Calculated properties

SiAs2CSe5 in P3m1; DFT-PBE (remark: doubtful: it includes the strain energy of another functional's geometry); ΔHf 0.43 eV atom⁻¹
CoZn in P6/mmm, FM spin arrangement; DFT-PBEsol (remark: doubtful: it includes the strain energy of another functional's geometry); ΔHf 0.24 eV atom⁻¹
ordered PbHf0.5Ti0.5O3 in P4/mmm; DFT-PBE; ΔHf -2.42 eV atom⁻¹
CsPbI2Br perovskite in P4/mmm; DFT-PBEsol; ΔHf -1.23 eV atom⁻¹
MgRuO3 in R-3; MACE-MPA-0 (machine-learned potential); ΔHf -1.71 eV atom⁻¹
ordered HgS0.875Se0.125 in P3m1; DFT (LDA); ΔHf -0.27 eV atom⁻¹
ordered Sn0.5Si0.5O2 in P-6m2; DFT-r2SCAN; ΔHf -2.15 eV atom⁻¹
Al5P4Sb in I-4; DFT-PBEsol; ΔHf -0.46 eV atom⁻¹
Sr2Fe2O5 in P4/mmm; DFT-PBE; ΔHf -2.03 eV atom⁻¹ [experiment: Sr2Fe2O5 (Ima2): formation enthalpy -509.6 kcal/mol (298 K)]
SnMoS4 in P-6m2; PET-OMAD-S (machine-learned potential) (remark: doubtful: it includes the strain energy of another functional's geometry); ΔHf -0.47 eV atom⁻¹
CaMnBi2 in P4/nmm; PW91; ΔHf -0.35 eV atom⁻¹
PtPdSn2 in P-3m1; DFT-PBE; ΔHf -0.54 eV atom⁻¹